crystal  space group  theory  result
triclinic Pd$_8$SiSe$_{15}$O$_{40}$  P1, triclinic  HSE06+D3  enthalpy of formation -0.7 eV atom⁻¹
orthorhombic HoTe$_3$ (holmium tritelluride)  Cmcm, orthorhombic  r2SCAN+rVV10  ρλ 20.5 10⁻¹⁶ Ω m²; ρ × λ (best axis) 13.3 10⁻¹⁶ Ω m²; net transport spin polarization along the majority-spin direction 0.00 %